Simulation summary

YHfNb2Ge2 (P4mm); LDA (VWN); N(E) within ~0.2 eV of EF 0.742 states/eV per atom
WPtCu (P4/nmm), +2% biaxial strain in the (110) plane; r²SCAN+D3(BJ)+SOC; N(E) within ~0.2 eV of EF 0.431 states/eV per atom; strain energy 8.384 meV/atom; avg. in-plane stress (+ = tension) 4.584 GPa
IrIn₆ (P4/mmm), -3% biaxial strain in the (001) plane, other dimensions held; DFT-r2SCAN; N(E) within ~0.2 eV of EF 0.443 states/eV per atom; avg. in-plane stress (+ = tension) -4.870 GPa
Hf₂ZrMoN₄ (Pmmm); DFT (LDA); N(E) within ~0.2 eV of EF 0.407 states/eV per atom
In₄BiSb₃ (I4mm), at 1 GPa; sX-LDA; N(E) within ~0.2 eV of EF 0.240 states/eV per atom
CaVB₄ (P6/mmm), on the lattice of CaNbB4; DFT-r2SCAN; N(E) within ~0.2 eV of EF 0.422 states/eV per atom; directionally averaged bare plasma frequency 3.931 eV; free-carrier plasma energy in the ab plane 4.376 eV; Drude plasma frequency for light polarized along c 2.837 eV; direction-averaged ρλ 12.55 10⁻¹⁶ Ω m²; product of resistivity and electron mean free path in the ab plane 10.60 10⁻¹⁶ Ω m²
WMo₄ (C2/m); OFR2; N(E) within ~0.2 eV of EF 0.597 states/eV per atom
Lu₂NiZn (Fm3̄m); DFT-HSE06; N(E) within ~0.2 eV of EF 0.429 states/eV per atom; mean Fermi velocity ⟨vF⟩ 6.594 10⁵ m/s
Ti₃Co (Immm), +3% shear strain between [100] and [001]; DFT-HSE06; N(E) within ~0.2 eV of EF 0.772 states/eV per atom; mean Fermi velocity ⟨vF⟩ 3.341 10⁵ m/s; strain energy 3.044 meV/atom; σ_shear 2.177 GPa
ZrTa2Ga4 (I4/mmm); DFT-PBEsol; N(E) within ~0.2 eV of EF 0.246 states/eV per atom; GH 91.06 GPa; Young's modulus E in the Hill approximation 227.9 GPa; elastic stiffness constant C11 251.6 GPa; elastic stiffness constant C12 125.8 GPa; elastic stiffness constant C13 84.08 GPa
AgYGaSn (Pmmm), on the lattice of MgYGaSn; vdW-DF3-opt2; N(E) within ~0.2 eV of EF 0.421 states/eV per atom; mean Fermi velocity ⟨vF⟩ 7.039 10⁵ m/s
Ti₂TaS₅Se (P3m1), at 3 GPa; MS1; N(E) within ~0.2 eV of EF 0.295 states/eV per atom
AlTe (Fm3̄m); MS2; N(E) within ~0.2 eV of EF 0.425 states/eV per atom; mean Fermi velocity ⟨vF⟩ 10.16 10⁵ m/s
MgLa₂Al (Fm3̄m); WC; N(E) within ~0.2 eV of EF 0.812 states/eV per atom; mean Fermi velocity ⟨vF⟩ 2.941 10⁵ m/s
DyCu4In (F-43m); rev-vdW-DF2+U; N(E) within ~0.2 eV of EF 1.409 states/eV per atom; spin polarization P close to the Fermi level -91.53 %
Hf₂CSb (R3̄m); DFT-HSE06; N(E) within ~0.2 eV of EF 0.396 states/eV per atom; mean Fermi velocity ⟨vF⟩ 6.368 10⁵ m/s